Calculations on Co6MgY12 (space group Im-3, no. 204) with r²SCAN yield an ωp of 1.59 eV, a root-mean-square Fermi velocity of 1.50 ×10⁵ m/s, a ρλ of 32.4 ×10⁻¹⁶ Ω m² and a degree of spin polarization of the current of 17 %. Calculations on Rh2Sr3O9 (space group R-3c, no. 167) with r²SCAN yield an E_form of -1.76 eV per atom. With r²SCAN, we obtain for AlEuBa2O5 (space group P2_1, no. 4) an average Ba Bader charge of 1.56 e, an average Eu Bader charge of 2.02 e, an average Al Bader charge of 2.54 e and an average O Bader charge of -1.53 e. With r²SCAN, we obtain for CaAgZnGa2 (space group I-4m2) an average Ca Bader charge of 1.41 e, an average Ag Bader charge of -0.57 e, an average Zn Bader charge of -0.11 e and an average Ga Bader charge of -0.37 e. Calculations on C8H8BiCl3N4 (space group P-1) with r2SCAN+rVV10 yield an elastic stiffness constant C44 of 7.5 GPa, an elastic stiffness constant C55 of 8.1 GPa, an elastic stiffness constant C66 of 9.0 GPa, an elastic stiffness constant C14 of -1.7 GPa, an elastic stiffness constant C15 of -4.4 GPa and an elastic stiffness constant C16 of -4.2 GPa. With HSE, we obtain for CoBaTeO5 (space group C2/c, no. 15) a max. abs. magnetic moment per Co atom (within atomic spheres) of 2.52 μB. With r²SCAN, we obtain for RhAcBa2O6 (space group C2/m, no. 12) an average atomic basin volume of barium from Bader analysis of 23.9 Å3, an average atomic basin volume of rhodium from Bader analysis of 10.1 Å3, an average atomic basin volume of actinium from Bader analysis of 20.1 Å3 and an average atomic basin volume of oxygen from Bader analysis of 14.0 Å3. With r²SCAN, we obtain for RhLa2 (space group R-3m, no. 166) a net spin moment of 0.14 μB per atom. With r²SCAN, we obtain for Ni2YB2C (space group I4/mmm, no. 139) an imaginary part of the interband dielectric function at 0.5 eV of 17, an imaginary part of the interband dielectric function at 0.75 eV of 24, an imaginary part of the interband dielectric function at 1 eV of 20, an imaginary part of the interband dielectric function at 1.25 eV of 17, an imaginary part of the interband dielectric function at 1.5 eV of 17 and an imaginary part of the interband dielectric function at 2 eV of 18. With r²SCAN, we obtain for Ga3Au4Sr2Ge (space group P-4m2, no. 115) an Au 5d electron count per atom (filled states) of 9.6, an EF-referenced center of mass of the occupied Au 5d partial DOS of -5.14 eV, a Ga 4s electron count per atom (filled states) of 1.5, an EF-referenced center of mass of the occupied Ga 4s partial DOS of -6.36 eV, a Ga 4p electron count per atom (filled states) of 2.5 and an EF-referenced center of mass of the occupied Ga 4p partial DOS of -3.07 eV. Calculations on MgSc2N (space group Cmcm, no. 63) with r²SCAN yield a N_3d(EF) of Sc in states/(eV·Sc atom) of 0.97 and a N_2p(EF) of N in states/(eV·N atom) of 0.041. With r²SCAN, we obtain for Ga8Rh2Co (space group C2/m, no. 12) an imaginary part of the interband dielectric function at 3 eV of 18 and an imaginary part of the interband dielectric function at 5 eV of 12.